Ba2IrO4 [I4/mmm], neutral O interstitial, 35-atom cell, from the pure elements
functional: DFT (r2SCAN)
E_form: 1.33 eV

InB2N3 [R-3c], two-dimensional crystal, 3-layer-thick film
functional: HSE06@PBE
calculated VBM–CBM gap: 3.22 eV